DFT results

Compound	Space group	Case	Method	Remark	Result
the reaction 48/5 Ti5Si3(s) + Ti(N(CH3)2)2Cl2(g) → 36/5 Ti5Si4(s) + TiCl2(s) + 6 TiH2(s) + 4 TiC(s) + 2 TiN(s)	-	-	optB88-vdW//rev-vdW-DF2	this method missed its lab check, putting depositions too far uphill	electronic reaction energy -15.42 eV; reaction free energy with each gas at 1 bar (200 °C) -14.11 eV; reaction free energy with each gas at 1 bar (300 °C) -13.64 eV; reaction free energy with each gas at 1 bar (400 °C) -13.16 eV
Pca2₁ Hf0.5Zr0.5O2 with 12.5% Ti on the cation sites	-	(001) thin film under -2% biaxial strain, one quasirandom Hf14Zr14Ti4O64 supercell	r2SCAN+rVV10	-	density 8.092 g/cm³; effective polar phonon frequency 314 cm-1
amorphous In-Ga-Zn oxide (In:Ga:Zn = 3:1:1)	-	O atom (bonded to 1 In and 2 Ga; 2.73 Å from the defect) at an O vacancy with one H 3.4 Å away (charge -1; as H on metal; the missing O was bonded to 2 In, 1 Ga and 1 Zn; the metals nearest to the vacant site are In at 1.9 Å, In at 1.9 Å, In at 2.5 Å, Zn at 2.5 Å and Ga at 3.3 Å)	HSE06 on r2SCAN geometries	such values missed their lab check; a learned potential made the glass; metals trap two of the electrons, and in HSE06 such forms are almost never as stable as charge +1	quadrupole coupling C_Q of ¹⁷O 5.29 MHz
zinc-blende GaP	F-43m	interstitial H, net spin 0 μB at charge +1 and 1 μB at charge 0, in a metastable form at charge 0	DFT-r2SCAN	one charge is never the lowest (negative U); this method missed its lab check	transition level above valence band (+1/0) 1.39 eV; transition level below conduction band (+1/0) 0.45 eV
amorphous In-Ga-Zn-O (In:Ga:Zn = 2:3:1)	-	O atom (neighbours Ga at 1.84 Å (which has 4 O), Ga at 1.86 Å (4 O), In at 2.14 Å (5 O); 2.4 Å from the defect) at interstitial H (charge -1; as H on metal; nearest metals Ga at 1.9 Å, In at 1.9 Å, Ga at 3.0 Å, Ga at 3.2 Å and Ga at 3.3 Å)	LAK ΔSCF on r2SCAN geometries	not checked against measurements; a learned potential made the glass; usually not the lowest form at this charge; without the cell's charged background, about 0.2 eV higher per unit of positive charge	core-level O 1s binding-energy shift (relative to its element's mean in the defect-free film) -0.32 eV
rutile TiO2	P42/mnm	Ni on Ti's site, charge -1, spin 1/2, about C2h symmetry, nucleus: Ti with 6 O at 1.86 to 2.01 Å, 3.53 Å from the atom with the most spin, mean of 4 alike	DFT-HSE06	not checked against measurements	quadrupole coupling eQVzz/h of ⁴⁷Ti -24.4 MHz; field-gradient asymmetry η 0.44
alpha-Al2O3	R-3c	Cr on Al's site, charge -2, spin 5/2, about C3 symmetry, nucleus: Al with 6 O at 1.83 to 1.99 Å, 3.24 Å from the atom with the most spin, mean of 3 alike	DFT-HSE06	the isotropic part lacks core polarization	principal ²⁷Al hyperfine value (smallest in size) 1.49 MHz; principal ²⁷Al hyperfine value (middle in size) 1.65 MHz; principal ²⁷Al hyperfine value (largest in size) 3.34 MHz
the aqueous oxidation of the Si-Ge bond of Si(GeH3)2(OH)-GeH3 (a cluster model of SiGe) by H2O2 with HF	-	3 further explicit waters, etchant at 1 mol/L, its parts already together, multistep oxidation	ωB97M-V/SMD//B3LYP-D4	this method missed its lab check; the change with temperature is unreliable; a structure keeps a stray imaginary mode; ωB97M-V's barriers for Ge and SiGe are far above those from measured etch rates	Gibbs energy barrier at 80 °C (largest rise from the reactants or any minimum reached first) 103.0 kJ/mol; log10 of the Eyring rate per bond in s⁻¹ (80 °C, 1 mol/L of preassociated etchant) -2.4